We ran transition-state theory on rev-vdW-DF2//r2SCAN+rVV10 on the reaction Ru(tmm)(CO)3 → Ru(tmm)(CO)2* + CO (Ru(tmm)(CO)3 = tricarbonyl(trimethylenemethane)ruthenium) at a full inhibitor layer of bis(dimethylamino)dimethylsilane (bound by SiMe2(NMe2)2 + H* → SiC4H12N* + C2H7N; 3.1 per nm²) on amorphous Ta2O5 film surface with an areal OH density of 4.7/nm² (1.27 nm² cell, gas at 10 Pa) (remark: not checked against measurements; from a constrained structure, not a true saddle; one patch of a glass that a learned potential made; the final products' energy is unknown; the slab has a lower form; with estimated vibrations) and found that its log₁₀ of the net reaction rate per surface site (s⁻¹) at 150 °C, side reactions ignored is -51.7, its log₁₀ of the net reaction rate per surface site (s⁻¹) at 250 °C, side reactions ignored is -42.0 and its log₁₀ of the net reaction rate per surface site (s⁻¹) at 350 °C, side reactions ignored is -35.4.
We ran transition-state theory on rev-vdW-DF2//r2SCAN+rVV10 on the reaction MoO2(acac)2 → C10H13MoO6* + H* (by C-H scission; MoO2(acac)2 = bis(acetylacetonato)dioxomolybdenum) on bare Mo(110) (1.54 nm² cell, gas at 10 Pa) (remark: this method missed its lab check on sticking probabilities; other bonds change too; the adsorbed molecule has a nearly broken bond) and found that its log₁₀ of the net reaction rate per surface site (s⁻¹) at 150 °C, side reactions ignored is 4.2, its log₁₀ of the net reaction rate per surface site (s⁻¹) at 250 °C, side reactions ignored is 4.1, its log₁₀ of the net reaction rate per surface site (s⁻¹) at 350 °C, side reactions ignored is 4.1 and its log₁₀ of the net reaction rate per surface site (s⁻¹) at 450 °C, side reactions ignored is 4.0.
When the reaction WCl4* + H2 → WHCl3* + HCl on a-Si3N4 with chemisorbed WCl4 (NH2: 4.3 nm⁻², NH: 4.3 nm⁻², formed via N-H* + WCl5 → N-WCl4* + HCl) (1.16 nm² cell, gas at 10 Pa) is calculated with transition-state theory on HSE06-D3(BJ)//r2SCAN+rVV10 (remark: not checked against measurements; its edge-sharing tetrahedra may be unusually reactive; one patch of a glass that a learned potential made; the slab has a lower form), the log₁₀ of the net reaction rate per surface site (s⁻¹) at 150 °C, side reactions ignored is -11.9, the log₁₀ of the net reaction rate per surface site (s⁻¹) at 250 °C, side reactions ignored is -9.2, the log₁₀ of the net reaction rate per surface site (s⁻¹) at 350 °C, side reactions ignored is -7.3 and the log₁₀ of the net reaction rate per surface site (s⁻¹) at 450 °C, side reactions ignored is -6.0.
When the reaction [CH3S]* + HfCp(NMe2)3 → NMe2* + [CH3S]Hf(C5H5)(NMe2)2 (HfCp(NMe2)3 = (cyclopentadienyl)tris(dimethylamido)hafnium) at a full inhibitor layer of methanethiol (bound by MeSH → CH3S* + ½ H2; 6.3 per nm²) on clean Ru(0001) (1.57 nm² cell, gas at 10 Pa) is calculated with transition-state theory on rev-vdW-DF2//r2SCAN+rVV10 (remark: not checked against measurements; from a constrained structure, not a true saddle; the final products' energy is unknown; with estimated vibrations), the log₁₀ of the net reaction rate per surface site (s⁻¹) at 150 °C, side reactions ignored is -39.4, the log₁₀ of the net reaction rate per surface site (s⁻¹) at 250 °C, side reactions ignored is -33.2 and the log₁₀ of the net reaction rate per surface site (s⁻¹) at 350 °C, side reactions ignored is -29.0.
When the reaction O-H* + Hf(MeCp)2Me(OMe) → O-Hf(MeCp)2Me* + MeOH (Hf(MeCp)2Me(OMe) = methoxo(methyl)bis(methylcyclopentadienyl)hafnium) at a full inhibitor layer of aniline (bound by aniline + OH* → C6H6N* + H2O; 4.2 per nm²), less one molecule per cell, on amorphous HfO2 film surface with an areal OH density of 6.7/nm² (1.19 nm² cell, gas at 10 Pa) is calculated with transition-state theory on ωB97M-V//r2SCAN+rVV10 (remark: not checked against measurements; a surface atom is drawn up, over an unknown barrier; an unconfirmed saddle; one patch of a glass that a learned potential made; with estimated vibrations), the log₁₀ of the net reaction rate per surface site (s⁻¹) at 150 °C, side reactions ignored is -17.1, the log₁₀ of the net reaction rate per surface site (s⁻¹) at 250 °C, side reactions ignored is -14.6 and the log₁₀ of the net reaction rate per surface site (s⁻¹) at 350 °C, side reactions ignored is -12.9.
We ran transition-state theory on HSE06-D3(BJ)//r2SCAN+rVV10 on the reaction O-H* + ZrCl4 → O-ZrCl3* + HCl on amorphous SiO2 film surface with an areal OH density of 4.1/nm² (1.45 nm² cell, gas at 10 Pa) (remark: r2SCAN+rVV10 missed its lab check on sticking probabilities; one patch of a glass that a learned potential made; the slab has a lower form) and found that its log₁₀ of the net reaction rate per surface site (s⁻¹) at 150 °C, side reactions ignored is 4.2, its log₁₀ of the net reaction rate per surface site (s⁻¹) at 250 °C, side reactions ignored is 4.2, its log₁₀ of the net reaction rate per surface site (s⁻¹) at 350 °C, side reactions ignored is 4.1 and its log₁₀ of the net reaction rate per surface site (s⁻¹) at 450 °C, side reactions ignored is 3.9.
We ran transition-state theory on optB88-vdW//r2SCAN+rVV10 on the reaction [C2H5O]* + MoO2Cl2 → Cl* + [C2H5O]MoO2Cl at a full inhibitor layer of ethanol (bound by EtOH → C2H5O* + ½ H2; 6.7 per nm²), less one molecule per cell, on pristine (100) surface of TiN (1.78 nm² cell, gas at 10 Pa) (remark: not checked against measurements; its electronic state is in doubt; no saddle was found; the adsorbed product is only the whole precursor, with a bridging ligand; the products lie above the transition state; with estimated vibrations) and found that its log₁₀ of the net reaction rate per surface site (s⁻¹) at 250 °C, side reactions ignored is -16.0, its log₁₀ of the net reaction rate per surface site (s⁻¹) at 400 °C, side reactions ignored is -7.9 and its log₁₀ of the net reaction rate per surface site (s⁻¹) at 550 °C, side reactions ignored is -2.8.
We ran transition-state theory on optB88-vdW//r2SCAN+rVV10 on the reaction Hf(OiPr)4 → C12H27HfO4* + H* (by C-H scission; Hf(OiPr)4 = tetraisopropoxohafnium) at a full inhibitor layer of (dimethylamino)trimethylsilane (bound by SiMe3(NMe2) → SiC5H14N* + ½ H2; 2.0 per nm²) on clean W(110) (1.48 nm² cell, gas at 10 Pa) (remark: not checked against measurements; an unconfirmed saddle; assumes that the H is carried off; the inhibitors move aside, over an unknown barrier; with estimated vibrations) and found that its log₁₀ of the net reaction rate per surface site (s⁻¹) at 150 °C, side reactions ignored is -8.8, its log₁₀ of the net reaction rate per surface site (s⁻¹) at 250 °C, side reactions ignored is -8.4 and its log₁₀ of the net reaction rate per surface site (s⁻¹) at 350 °C, side reactions ignored is -8.0.
When the reaction Si(nPr)(OMe)3 → C6H15O3Si* + H* (by C-H scission; Si(nPr)(OMe)3 = trimethoxy(propyl)silane) on clean Cu(111) (1.48 nm² cell, gas at 10 Pa) is calculated with transition-state theory on rev-vdW-DF2//r2SCAN+rVV10 (remark: this method missed its lab check on sticking probabilities; assumes that the H is carried off; with estimated vibrations), the log₁₀ of the net reaction rate per surface site (s⁻¹) at 150 °C, side reactions ignored is -7.8, the log₁₀ of the net reaction rate per surface site (s⁻¹) at 250 °C, side reactions ignored is -6.8, the log₁₀ of the net reaction rate per surface site (s⁻¹) at 350 °C, side reactions ignored is -6.1 and the log₁₀ of the net reaction rate per surface site (s⁻¹) at 450 °C, side reactions ignored is -5.5.
When the reaction [C4H10O3P]H* + HfCl4 → [C4H10O3P]HfCl3* + HCl at a full inhibitor layer of butylphosphonic acid (bound by BuPO3H2 + OH* → PC4H10O3* + H2O; 3.4 per nm²) on amorphous TiO2 film surface with an areal OH density of 4.1/nm² (1.46 nm² cell, gas at 10 Pa) is calculated with transition-state theory on r2SCAN+rVV10 (remark: not checked against measurements; an unconfirmed saddle; one patch of a glass that a learned potential made; with estimated vibrations), the log₁₀ of the net reaction rate per surface site (s⁻¹) at 150 °C, side reactions ignored is 2.2, the log₁₀ of the net reaction rate per surface site (s⁻¹) at 250 °C, side reactions ignored is 3.9 and the log₁₀ of the net reaction rate per surface site (s⁻¹) at 350 °C, side reactions ignored is 4.1.
We ran transition-state theory on HSE06-D3(BJ)//r2SCAN+rVV10 on the reaction Mo(NMe2)4 → Mo(NMe2)3* + NMe2* (with further changes of bonds; Mo(NMe2)4 = tetrakis(dimethylamido)molybdenum) on wurtzite CoO(0001) with 5.7 bridging OH per nm² (a model of cobalt's native oxide) (1.40 nm² cell, gas at 10 Pa) (remark: r2SCAN+rVV10 missed its lab check on sticking probabilities; an electron probably moves on adsorption; includes a rearrangement of the surface; other bonds change too; the product can fall back, so it assumes a further step that takes 1 s; with estimated vibrations) and found that its log₁₀ of the net reaction rate per surface site (s⁻¹) at 150 °C, side reactions ignored is -0.2, its log₁₀ of the net reaction rate per surface site (s⁻¹) at 250 °C, side reactions ignored is -3.4, its log₁₀ of the net reaction rate per surface site (s⁻¹) at 350 °C, side reactions ignored is -5.7 and its log₁₀ of the net reaction rate per surface site (s⁻¹) at 450 °C, side reactions ignored is -7.4.
When the reaction B2H6 → B2H5* + H* (opening one of the surface's Si-Si bonds) on H-passivated Si(100)-2×1 with each dimer atom bonded to one H (1.18 nm² cell, gas at 10 Pa) is calculated with transition-state theory on rev-vdW-DF2//r2SCAN+rVV10 (remark: this method missed its lab check on sticking probabilities; a lower path may exist; with estimated vibrations), the log₁₀ of the net reaction rate per surface site (s⁻¹) at 150 °C, side reactions ignored is -28.6, the log₁₀ of the net reaction rate per surface site (s⁻¹) at 250 °C, side reactions ignored is -22.6, the log₁₀ of the net reaction rate per surface site (s⁻¹) at 350 °C, side reactions ignored is -18.6 and the log₁₀ of the net reaction rate per surface site (s⁻¹) at 450 °C, side reactions ignored is -15.7.